amorphous InGaZnO4 of low density (4.75 g/cm³), 96 O atoms, defect-free, quenched sample 3 by LAK on r2SCAN geometries (remark: such values missed their lab check; a learned potential made the glass) => mean absolute C_Q(¹⁷O) (all sites) 4.02 MHz, ¹⁷O QCC C_Q (mean magnitude over the 70 oxygen atoms coordinated to 3 metal centers) 4.53 MHz, ¹⁷O QCC C_Q (mean magnitude over the 26 oxygen atoms coordinated to 4 metal centers) 2.64 MHz